Computed values

Mg2S4Si [P-3m1, #164] | DD-RSH-CAM | theoretical band gap: 3.89 eV
Ta3NbMo2 intermetallic [I4/mmm, #139], I4/mmm configuration, 56% heteroatomic pairs | rSCAN | theoretical band gap: 0.00 eV
Ba2SnBi2 [Cmc21] | HSE | theoretical band gap: 0.28 eV
BaSnSb2O8 [C2/m] | GW (G0W0@r2SCAN) | theoretical band gap: 4.18 eV
CF5NS2 [P-1, #2], (100) biaxial strain, ε = +2% | r2SCAN0 | theoretical band gap: 5.72 eV
PdBr2 (palladium bromide) [Pa-3, #205] | v2-sregTM | theoretical band gap: 0.00 eV
TlNiInF6 (thallium nickel indium fluoride) [P312, #149] | HSE (remark: doubtful: the k-points may have missed a band edge, or a crossing of bands) | theoretical band gap: 5.22 eV
In2O, sheet | GGA-PBEsol | theoretical band gap: 0.00 eV